Al2CuNi2Rh in Amm2 | r2SCAN+rVV10 | ΔHf: -0.4 eV per atom
NbO9Pb3TaZn in P3m1 | evGW0@r2SCAN | calculated energy gap: 4.1 eV
ordered Sc0.5In0.5N in P3m1 | SevenNet-l3i5 (machine-learned potential) | elastic stiffness coefficient c44: 59.11 GPa | ν (Hill average): 0.344 | polycrystalline longitudinal sound velocity: 5.306 km s⁻¹ | polycrystalline shear wave velocity: 2.591 km s⁻¹ | Debye temperature from elastic wave velocities: 351.4 K
CsCl-type MnNi, +2% strain along [001], no Poisson relaxation | PBEsol+SOC | calculated energy gap: 0.0 eV; vs experiment: unstrained MnNi (L1_0, P4/mmm): band gap 0 eV (a metal, no gap)
AuMg4PtRh2 in R-3m | PET-OMAD-S (machine-learned potential) | V/N: 15 A^3/atom
Co2FeMnNi4 in Pmm2, biaxially strained by -3% in the (001) plane | MEAM (force field) | V/N: 11 A^3/atom
AlCoMn2 in F-43m, biaxially strained by -1.5% in the (110) plane | DFT (PBEsol) (remark: doubtful) | highest spin moment of any atom: 2.327 μB | strain-induced change in total energy: 7.076 meV/atom | half-trace of the in-plane stress tensor (compression negative): -6.808 GPa
NiPd3 in Cmmm, in the PtPd3 lattice | MS0 | net magnetic moment μ: 0.5 μ_B/atom
AlCu4Sc5 in P4/mmm, uniaxial strain ε = +1.5% along [100] | SG4 | density of electronic states g(E) within roughly 0.2 eV on either side of the Fermi level: 0.714 states/eV per atom | strain-induced change in total energy: 0.876 meV/atom | applied uniaxial stress (σ > 0 for tension): 1.155 GPa
Zr3Ti2Si3 in Cmcm, +1% biaxial strain in the (100) plane, other dimensions held | r2SCAN meta-GGA | density of electronic states g(E) within roughly 0.4 eV on either side of the Fermi level: 0.813 states/eV per atom
ordered Ta0.25Nb0.75N in P2_1/m, external pressure of 3 GPa | r2SCAN meta-GGA | a: 6.221 Å | lattice parameter b: 4.343 Å | c lattice constant: 7.057 Å | volumetric mass density: 9.983 g cm⁻³ | average distance from each atom to its closest neighbor: 2.131 Å | minimum distance from N to its nearest neighbors: 2.062 Å
HfK2O6Po in Fm-3m | DFT (PBEsol) | lowest Γ-point phonon frequency excluding acoustic modes (imaginary reported as negative): 68.21 cm-1 | optical birefringence (extraordinary minus ordinary): 0.000
Co3FeMnNi2Pt in P2/m, biaxially strained by +1.2% in the (001) plane | HSE12 | calculated energy gap: 0.0 eV
CdLaPS in R-3m, +5.4% shear, axes [0001] and [1-100] | HSE12 | calculated energy gap: 1.5 eV
AlMgPt2 in P4/mmm, uniaxial strain ε = +1% along [001] | r2SCAN meta-GGA | mean transverse normal strain: -0.342 %
PtS4Zr in P2/m, uniaxial strain ε = -0.5% along [001] | TASK | harmonic mean of the directional hole effective masses: 0.693 m_e